Calculated properties

We ran PBE0-D3(BJ)/SMD//B3LYP-D4 on the aqueous oxidation of the Si-H bond of SiH-H on an edge of a ten-atom cage cut from silicon and capped with H, as on a (100) face (a cluster model of silicon) by peracetic acid (3 further explicit waters, etchant at 1 mol/L, multistep oxidation) (remark: this method missed its lab check; in ωB97M-V/SMD it lies below a neighboring minimum, so is no barrier from that side) and found that its ΔG(separated reactants → TS1) for Si-O formation with 2 H transfers at 25 °C is 83.8 kJ/mol.
When the reaction CH3* + H* → CH4(g) (recombinative desorption) at two neighbouring top atoms (Sc-CH3 and Ga-H) on GaN(0001) with H background coverage around the reaction site (H on three top atoms in four, 1.05 nm² cell) is calculated with r2SCAN+rVV10, the net charge of the reacting Ga atom from Bader analysis of the transition state is 1.01 e, the net charge of the reacting Sc atom from Bader analysis of the transition state is 1.91 e, the net charge of the reacting H atom from Bader analysis of the transition state is -0.06 e and the net charge of the reacting C atom from Bader analysis of the transition state is -0.42 e.
When trigonal O₂Si (space group P3₁21) (α-quartz structure, in tension along [2-1-10], other stresses relaxed) is calculated with r2SCAN, the separation of the silicon–oxygen neighbours most extended by the load at 0% applied tensile strain is 1.617 Å, the separation of the silicon–oxygen neighbours most extended by the load at 1% applied tensile strain is 1.617 Å, the separation of the silicon–oxygen neighbours most extended by the load at 2.5% applied tensile strain is 1.617 Å, the separation of the silicon–oxygen neighbours most extended by the load at 5% applied tensile strain is 1.620 Å, the separation of the silicon–oxygen neighbours most extended by the load at 7.5% applied tensile strain is 1.625 Å and the separation of the silicon–oxygen neighbours most extended by the load at 10% applied tensile strain is 1.634 Å.
When the dissociation of adsorbed SiFI₂ into adsorbed SiFI and I on the Ni/Si-terminated NiSi(111) surface is calculated with r2SCAN+rVV10//rev-vdW-DF2 (remark: not checked against measurements; the surface itself rearranges; an adsorbate has partly split), the reaction energy E_rxn, non-interacting separate adsorbates is -0.98 eV.